Sc5SeS5 (C2/m), (100) surface, 16.4 Å film | r2SCAN meta-GGA | surface energy σ: 1.53 J m⁻²
barium indium germanide Ba$_{3}$In$_{2}$Ge$_{4}$ (No. 12), (1 1 0)-oriented surface, 8.4 Å slab | PET-OMat-S (machine-learned potential) | surface energy σ: 0.46 J m⁻²
intermetallic NiIn$_{3}$ (No. 136), (1 0 0)-oriented surface, 16.9 Å slab | vdW-DF-cx (remark: doubtful: it includes the strain energy of another functional's geometry) | surface energy σ: 0.88 J m⁻²
barium hafnium arsenide BaHfAs$_{2}$ (No. 166), (11-20)-oriented surface, 10.0 Å slab | r2SCAN meta-GGA | surface energy σ: 0.85 J m⁻²
Sc$_{2}$SiSe (No. 166), (11-20)-oriented surface, 5.7 Å slab | HSE06 hybrid DFT (remark: doubtful: it includes the strain energy of another functional's geometry) | surface energy σ: 1.48 J m⁻²
Ta5W4Cu (P4/mmm), (110) surface, 6.8 Å film | PET-MAD-S 1.6 (machine-learned potential) | surface energy σ: 2.94 J m⁻²
aluminum tin sulfide AlSnS$_{2}$ (No. 140), (1 0 0)-oriented surface, 15.6 Å slab | DFT (PBEsol) | surface energy σ: 0.12 J m⁻²
intermetallic IrAu$_{8}$ (No. 139), (1 1 0)-oriented surface, 18.2 Å slab | r2SCAN+SOC (remark: doubtful: it includes the strain energy of another functional's geometry) | surface energy σ: 1.13 J m⁻²